DFT results

[AK13] AgGaTe₂ [I4̄2d], substitutional Ru on the Ag site, site fraction 1/8 (remark: doubtful): net spin moment of the cell = 0.333 μB, largest spin moment on one atom = 0.253 μB
[r²SCAN] Bi₂O₉Si₃ [P6₃/m], substitutional Er on the Bi site, site fraction 1/4: net spin moment of the cell = 3 μB, largest spin moment on one atom = 2.944 μB
[SOGGA] ordered In₀.₂₅Al₀.₇₅As₀.₃₇₅Sb₀.₆₂₅ [R3m], neutral Sb vacancy defect (site 4 of 5), simulation box of 48 atoms (remark: doubtful): net spin moment of the cell = 0.280 μB, largest spin moment on one atom = 0.012 μB
[r²SCAN] AtCaF, substitutional Na on the Ca site in a sheet, site fraction 1/8 (remark: doubtful: the moment doesn't fit the electron count, so bands are partly filled on this k-mesh): net spin moment of the cell = 0.635 μB, largest spin moment on one atom = 0.111 μB
[GGA-PBEsol] Bi2Al4O9 [Pbam], Ti substituting for Al (6-fold site), 1 in 8 (remark: doubtful): net spin moment of the cell = 0.391 μB, largest spin moment on one atom = 0.233 μB
[PBEsol+D3(BJ)] Zn2GeSiN4 [I-42m], neutral Si vacancy, 40-atom cell: net spin moment of the cell = 4 μB, largest spin moment on one atom = 0.637 μB
[GGA-PBEsol] NaFeGe2O6 [C2/c], neutral Fe vacancy, 40-atom cell (remark: not the ground state): net spin moment of the cell = 12 μB, largest spin moment on one atom = 3.633 μB
[r²SCAN] FeLa₂LiO₆ [R3̄], neutral native O interstitial, simulation box of 40 atoms (remark: not the ground state): net spin moment of the cell = 12 μB, largest spin moment on one atom = 2.447 μB
[HSE12] Mo₃S₇TeTi [P3m1], substitutional Ta on the Mo site (site 3 of 3), site fraction 1/9: net spin moment of the cell = 2.994 μB, largest spin moment on one atom = 0.578 μB
[GGA-PBEsol] BeCrS₇Y₃ [P6₃], neutral S vacancy defect (site 3 of 3), simulation box of 24 atoms (remark: not the ground state; doubtful: the moment doesn't fit the electron count, so bands are partly filled on this k-mesh): net spin moment of the cell = 5.632 μB, largest spin moment on one atom = 2.501 μB
[LDA+U] beta-NaFeO2-type MgN₂Si, substitutional Co on the Mg site, site fraction 1/8: net spin moment of the cell = 3 μB, largest spin moment on one atom = 2.535 μB
[GGA-PBEsol] K2NaInSb2 [Cmce], Pb substituting for In, 1 in 4 (remark: doubtful): net spin moment of the cell = 0.310 μB, largest spin moment on one atom = 0.029 μB
[rVV10] Hf2Sn2S5Se3 [Pm], Sb substituting for S (site 2 of 5), 1 in 10 (remark: doubtful): net spin moment of the cell = 0.311 μB, largest spin moment on one atom = 0.094 μB
[GGA-PBEsol] Mn₃S₂Sn₂ [R3̄m], neutral S vacancy defect, simulation box of 28 atoms: net spin moment of the cell = 20 μB, largest spin moment on one atom = 1.784 μB
[HSE06] 6H-perovskite Ba₃LaO₉Ru₂, neutral Ag interstitial, simulation box of 30 atoms: net spin moment of the cell = 5 μB, largest spin moment on one atom = 1.098 μB
[r2SCAN+D3(BJ)] Ba₂BiLuO₆ [C2/m], substitutional Ge on the Bi site, site fraction 1/4: net spin moment of the cell = 1 μB, largest spin moment on one atom = 0.193 μB
[AK13] HfSi2C3 [P3m1], Ta substituting for Si (site 3 of 4), 1 in 16: net spin moment of the cell = 1 μB, largest spin moment on one atom = 0.208 μB
[r²SCAN] FrMnSb [P4/nmm], neutral Mn vacancy defect, simulation box of 24 atoms: net spin moment of the cell = 3 μB, largest spin moment on one atom = 4.390 μB
[r²SCAN] Fe3Ge [Pm-3m], Ni substituting for Ge, 1 in 8 (remark: doubtful): net spin moment of the cell = 61.33 μB
[r²SCAN] Cd₃Se₅TeZn₃ [P3m1], substitutional Au on the Zn site (site 2 of 3), site fraction 1/12 (remark: doubtful: the moment doesn't fit the electron count, so bands are partly filled on this k-mesh): net spin moment of the cell = 0.540 μB, largest spin moment on one atom = 0.093 μB
[AM05] NaO₂Rb₅Te [P4/mmm], neutral Te vacancy defect, simulation box of 36 atoms (remark: doubtful: the moment doesn't fit the electron count, so bands are partly filled on this k-mesh): net spin moment of the cell = 0.500 μB, largest spin moment on one atom = 0.006 μB
[r2SCAN+D3(BJ)-ATM] LiO₆Sr₃Ta [R3̄c], substitutional Cd on the Li site, site fraction 1/4: net spin moment of the cell = 1 μB, largest spin moment on one atom = 0.215 μB
[TASK] CdSe₆Zn₅ [C222], substitutional Fe on the Zn site (site 1 of 3), site fraction 1/10: net spin moment of the cell = 4 μB, largest spin moment on one atom = 3.563 μB
[vdW-DF-C09] Ag₂LiSbSe₄ [I4̄], substitutional Cd on the Ag site (site 2 of 2), site fraction 1/8 (remark: doubtful): net spin moment of the cell = 0.000 μB, largest spin moment on one atom = 0.000 μB
[r²SCAN] F₅NiRb₂ [P4/mmm], substitutional Ba on the Rb site, site fraction 1/8: net spin moment of the cell = 5 μB, largest spin moment on one atom = 1.143 μB
[mBJ] La2TeH4 [R-3m], P substituting for Te, 14.3% P: net spin moment of the cell = 1 μB, largest spin moment on one atom = 0.335 μB
[rev-vdW-DF2] Hf₂S₂Se₄Zr [P3m1], neutral Se vacancy defect (site 4 of 4), simulation box of 36 atoms (remark: doubtful: the moment doesn't fit the electron count, so bands are partly filled on this k-mesh): net spin moment of the cell = 1.446 μB, largest spin moment on one atom = 0.214 μB
[LDA] Li2O [Fm-3m], Se substituting for Li, 1 in 16 (remark: doubtful: the moment doesn't fit the electron count, so bands are partly filled on this k-mesh): net spin moment of the cell = 0.875 μB, largest spin moment on one atom = 0.216 μB
[LDA] ordered In₀.₂₅Ga₀.₇₅P₀.₈₇₅As₀.₁₂₅ [Cm], neutral P-on-Ga antisite (site 4 of 4), simulation box of 32 atoms: net spin moment of the cell = 0.001 μB, largest spin moment on one atom = 0.000 μB
[LDA] HfPt₂S₁₀Sn₂ [P3m1], neutral Cu interstitial, simulation box of 45 atoms (remark: doubtful): net spin moment of the cell = 0.000 μB, largest spin moment on one atom = 0.000 μB
[TASK] Al₆GaN₇ [Imm2], substitutional Si on the Al site (site 3 of 3), doped with 8.33% silicon (remark: doubtful: the moment doesn't fit the electron count, so bands are partly filled on this k-mesh): net spin moment of the cell = 0.592 μB, largest spin moment on one atom = 0.032 μB
[Hartree-Fock] Ba2F2BrI [P4mm], neutral H interstitial, 24-atom cell: net spin moment of the cell = 1 μB, largest spin moment on one atom = 0.792 μB